Computed values

an AuCu4(101) slab (I4/mmm) (10.7 Å thick film) was studied in DFT-PBEsol, where its surface energy γ equals 1.6 J m-2. Experimentally, Cu0.8Au0.2 (alloy) has a mean surface energy of 1.16 J/m² (1123 K).
Within DFT-PBEsol, PtI3 (platinum triiodide) (C2/c) is found to have a volume of 32 Å^3/atom.
Within DFT-r2SCAN, a CdZn2O3(100) slab (I-4m2) (6.6 Å thick film) is found to have an ionization potential of 5.8 eV.
The (010) surface of In2PAs (Pmc21) (7.3 Å film) was studied in optB86b-vdW, where its EA equals 4.2 eV.
O substituting for N (site 3 of 8) in Hf3Zr4TaN8 (P3m1) (12.5% O) was studied in mBEEF, where its D(E) averaged from about 0.4 eV below to about 0.4 eV above EF equals 0.304 states/eV per atom.
Within r2SCAN+SOC, HfZrIn2N4 (Imma) (remark: doubtful: it includes the strain energy of another functional's geometry) is found to have a formation energy per atom of -0.8 eV atom⁻¹.
Within SevenNet-l3i5 (machine-learned potential), the point defect Se_S in Cd4HgSTe4 (R3m) (1-in-4 replacement) is found to have a substitution energy E_sub of -0.2 eV.
SrNiAl2 (R3m) was studied in PBEsol+DMFT, where its maximum long-time d-shell magnetic moment in the paramagnetic phase equals 0.037 Bohr magnetons, its highest instantaneous on-site magnetic moment of the d electrons equals 0.931 Bohr magnetons and its quasiparticle mass renormalization equals 1.071.
A 2D slab of Bi5SbSe3Te6 (Cm) (1-layer slab) was studied in rVV10, where its theoretical direct gap Eg,dir equals 0.998 eV.
ZrPt4S5Se5 (Cm) was studied in r2SCAN+D3(BJ), where its theoretical VBM–CBM gap equals 0.6 eV.
Within DFT-r2SCAN, vanadium incorporated on the chromium sublattice (site 2 of 5) in Nb3Cr5N4 (P4mm) (1-in-20 replacement) (remark: doubtful) is found to have an a-axis length of 3.014 Å, a cell parameter along the c axis of 14.67 Å, a mean distance between the dopant and the closest atom of 2.095 Å and a lattice volume change on a per-atom basis of 0.120 %.
a Ga5PAs2Sb2(010) slab (Cm) (8.2 Å thick film) was studied in DFT-r2SCAN, where its average nearest-neighbour interatomic distance equals 2.442 Å, its slab thickness between the outermost nuclei equals 7.082 Å and its minimum interatomic distance equals 2.322 Å.
a Ba2Zn2Al(010) slab (C2/m) (4.9 Å thick film) was studied in r2SCAN+SOC (remark: doubtful: it includes the strain energy of another functional's geometry), where its surface energy γ equals 0.5 J m-2.
V substituting for Ti in YTi2Co3 (P4/mmm) (1 in 8) was studied in DFT-r2SCAN, where its a-axis length equals 3.074 Å, its cell parameter along the c axis equals 9.516 Å, its mean distance between the dopant and its 8 nearest neighbours equals 2.535 Å and its lattice volume change on a per-atom basis equals 3.215 %.
Within DFT (LDA), the (10-10) surface of V2W (P63/mmc) (8.5 Å film) (remark: doubtful: it includes the strain energy of another functional's geometry) is found to have a surface energy γ of 3.3 J m-2.
a Sc2Pd3Sn2(11-20) slab (R3m) (4.5 Å thick film) was studied in DFT (LDA), where its theoretical VBM–CBM gap equals 0.0 eV.
The point defect Zr_Sc in YScAl4 (F-43m) (1-in-8 replacement) was studied in r2SCAN+SOC, where its D(E) averaged from about 0.4 eV below to about 0.4 eV above EF equals 0.492 states/eV per atom.
Within DFT-PBEsol, a neutral In vacancy (site 2 of 2) in Y3Sc3In2N8 (P2/m) (32-atom cell, from the pure elements) is found to have a formation energy E_f of 5.7 eV.
Within DFT-PBEsol, a MoPd2Si3(110) slab (Pmc21) (9.6 Å thick film) is found to have a surface energy γ of 2.1 J m-2.
Within DFT-PBEsol, the point defect Bi_Te (next to 3 Hf) in a sheet of Hf2TiSe2Te4 (1-in-12 replacement) is found to have a substitution energy E_sub of 1.6 eV.
Within AM05, the point defect Cu_Pt in WRhPtNi (I-4m2) (1-in-8 replacement) (remark: doubtful: it includes the strain energy of another functional's geometry) is found to have a substitution energy E_sub of 1.1 eV.
B substituting for Si (site 3 of 4) in HfSi2C3 (P3m1) (1 in 16) was studied in r2SCAN+rVV10, where its substitution energy E_sub equals 3.4 eV.
The neutral point defect Se_Te (site 7 of 7) in WV3SeTe7 (R3m) (relative to the pure elements, supercell of 36 atoms) was studied in DFT-PBEsol (remark: doubtful: it includes the strain energy of another functional's geometry), where its formation energy E_f equals -0.6 eV.
Within DFT-r2SCAN, the point defect Se_P in Nb5B2P (I4/mcm) (12.5% Se substitution) is found to have an a-axis length of 6.211 Å, a cell parameter along the c axis of 11.54 Å, a mean distance between the dopant and its 10 nearest neighbours of 2.717 Å and a lattice volume change on a per-atom basis of 0.331 %.